First-principles data

## In2SrSe4 in Fddd, orthorhombic
r2SCAN+rVV10 results
calculated Eg: 2.1 eV

## Mg3NF3 in Pm-3m, cubic
r2SCAN results
calculated Eg: 4.5 eV

## Al3GaAs4 in P-43m, cubic
r2SCAN results
calculated Eg: 1.5 eV
expt.: Ga0.25Al0.75As (alloy, F-43m): band gap 2.0 eV (300 K, indirect, Schottky barrier photoresponse)

## CaLiAsO4 in Cmcm, orthorhombic
HSE06 results
calculated Eg: 5.6 eV